LDA gives Zr$_2$SiGeO$_8$ (I-4) (remark: doubtful: it includes the strain energy of another functional's geometry) an energy of mixing from ZrGeO4 and ZrSiO4 in the I41/a structure of 5.154 meV/atom.